According to HSE06, a cadmium-on-aluminum substitution (CdAl) (13-fold site) in Al4 Ir2 La1 Pd1 [No. 166] (1 in 16) has a DOS within ~0.4 eV of E_F of 0.300 states/eV per atom.
At the vdW-DF2 level, a titanium-on-iron substitution (TiFe) in CuAl2-type FeSn2 (25% Ti) (remark: not the ground state) shows a DOS within ~0.4 eV of E_F of 0.614 states/eV per atom, a spin polarization near E_F of -21.87 %, a total magnetization of the cell of 4.354 μ_B and a highest spin magnetic moment among all atomic sites of 2.137 μ_B.